Computed values

OH-terminated a-Al$_{2}$O$_{3}$, reconstructed, with 5.4 Cl/nm² substituted for OH, recoil ejection of AlCl from the surface, kick along the outward normal to the group fragment of 1 Al and 1 Cl as a whole with ligands that it shared with its neighbours, which has 3 Al-O and 1 Cl-Al bonds to the surface and whose Al lies 3.80 Å below the highest atom, 1.11 nm² cell at 0 K, one trajectory after a recoil of 28.84 eV
functional: r²SCAN molecular dynamics
remark: a learned potential made the glass
rise of the fragment of 1 Al and 1 Cl (at 47.98 fs): 3.57 Å
rise of the fragment of 1 Al and 1 Cl (at 56.17 fs): 4.04 Å
rise of the fragment of 1 Al and 1 Cl (at 64.92 fs): 4.52 Å
rise of the fragment of 1 Al and 1 Cl (at 73.92 fs): 5.00 Å
rise of the fragment of 1 Al and 1 Cl (at 84.36 fs): 5.55 Å
rise of the fragment of 1 Al and 1 Cl (at 94.08 fs): 6.06 Å